- tetragonal NZr2 in I4_1/amd: r2SCAN unit-cell edge length a 4.523 Å, c-axis length 9.628 Å
- hexagonal Al3Hf3Rh2 in P-62m, Ge-on-Al substitution (GeAl), substitution level 1/9: TM density of states N(E) averaged over approximately EF ± 0.4 eV 0.467 states/eV per atom